First-principles data

formula; case; method; remark; result
low-density amorphous structure of InGaZnO4 at 5.24 grams per cubic centimetre; "O atom (bonded to 2 Ga and 1 Zn; 2.94 Å from the defect) at an O vacancy holding one H (charge +1; as H on metal; the missing O was bonded to 2 Ga and 2 Zn; nearest metals Ga at 1.8 Å, Ga at 1.9 Å, Zn at 2.6 Å, Zn at 3.3 Å and Zn at 3.6 Å)"; LAK on r2SCAN geometries; "such values missed their lab check; a learned potential made the glass"; C_Q(¹⁷O) 4.77 MHz
180° wall between polar domains on the (11-20) plane of wurtzite CdS; armchair polarity-inversion boundary at +3% biaxial strain across the c axis; r2SCAN+rVV10; -; "mean Cd bond length inside a domain 2.562 Å; lav(Cd), domain wall 2.569 Å; mean bond length of Cd at the moving wall's transition state 2.584 Å"